First-principles data

## orthorhombic Y$_2$S$_3$ in Pnma
r²SCAN results
elastic stiffness C44: 53.1 GPa
elastic stiffness C55: 45.5 GPa
elastic stiffness C66: 41.7 GPa

## trigonal RbNiFeF$_6$ in P312
r2SCAN+U results
n(F 2p) per atom summed over filled states: 5.7
DOS-weighted average of E − E$_{VBM}$ over occupied F 2p states: -2.65 eV

## ScTa5Ru6 in Cmmm
r²SCAN results
NN Ta–Ru separation: 2.72 Å
NN Sc–Ru separation: 2.74 Å

## triclinic C$_9$H$_{10}$ClF$_2$NPd in P$\bar{1}$
r2SCAN+rVV10 results
m* of holes at 24° from the a-axis: 9.8 mₑ
m*$_h$ (20° off [11$\bar{1}$]): 37 mₑ

## monoclinic Ca$_4$RhGa in C2/c
r²SCAN results
volume-normalized absorption cross section of a small nanosphere in water (400–700 nm): 32 μm²/μm³
volume-normalized absorption cross section of a small nanosphere in water (700–1350 nm): 6.1 μm²/μm³

## tetragonal Zr$_3$ZnAl$_2$ in P4/mmm
r²SCAN results
mean Bader basin volume V$_{Bader}$ of Zr: 17.4 Å^3
mean Bader basin volume V$_{Bader}$ of Zn: 19.7 Å^3
mean Bader basin volume V$_{Bader}$ of Al: 20.8 Å^3

## orthorhombic CaLaCuSeS$_2$ in Cmcm
r²SCAN results
abs(C$_Q$) for La: 34.4 MHz
highest-frequency La NQR line: 7.35 MHz
electric field gradient V$_{zz}$ at Cu: 1.67 ×10²¹ V/m²
Cu quadrupolar asymmetry parameter η$_Q$: 0.94
abs(C$_Q$) for Cu: 8.88 MHz
highest-frequency Cu NQR line: 5.06 MHz

## Mg3Au8 in C2/m
r²SCAN results
unscreened free-carrier plasma energy ħω_p: 6.78 eV
lowest principal unscreened plasma frequency: 6.06 eV
plasmonic quality factor −ε$_1$/ε$_2$ at 633 nm: 1.7
fraction of incident sunlight absorbed by an opaque specimen: 24 %
visible light transmittance of a 10 nm film: 38 %
width of the hyperbolic region: 0.00 eV